Simulation summary

1. a free-standing (100) film of 5 cation layers cut from monoclinic (P21/c) Hf0.5Zr0.5O2, Hf and Zr in alternate planes, bare: r²SCAN+rVV10 (remark: not checked against measurements; the k-mesh can miss a band edge) ionisation energy (face with the higher vacuum level) 7.48 eV, ionisation energy (face with the lower vacuum level) 7.24 eV, electron affinity (face with the higher vacuum level) 3.45 eV, electron affinity (face with the lower vacuum level) 3.22 eV, calculated band gap (counting any surface states) 4.0 eV
2. m-HfO2 (111) slab in vacuum (P21/c, 5 cation layers), with 1 NH3 taken up on each face per 49 Å² cell: r²SCAN+rVV10 (remark: not checked against measurements; sensitive to the arrangement of H; the k-mesh can miss a band edge) ionisation energy (mean of both faces) 6.05 eV, electron affinity (mean of both faces) 1.40 eV, calculated band gap (counting any surface states) 4.7 eV
3. vacuum-separated ZrO2 (001) slab containing 8 cation planes and constructed from the non-centrosymmetric orthorhombic structure (space group Pca2_1), polar axis c, with 1 × (OH⁻ added on the positive face and H⁺ added on the negative face) per 27 Å² cell: r²SCAN+rVV10 (remark: the same calculation in HSE06 missed its lab check; sensitive to the arrangement of H; the k-mesh can miss a band edge) ionisation energy (from the bulk band edge, polarization's positive face) 6.83 eV, ionisation energy (from the bulk band edge, polarization's negative face) 6.70 eV